Calculated properties

Pt2GeSi (Pmma)
functional: SevenNet-l3i5 (machine-learned potential)
volume: 15 Å³/atom

Rh9La3B2Ge (P-3m1), neutral lanthanum vacancy (site 2 of 2), supercell of 30 atoms
functional: DFT-r2SCAN
mean outward shift of the defect site's first shell of neighbours: -0.021 Å
largest shift of a host atom: 0.119 Å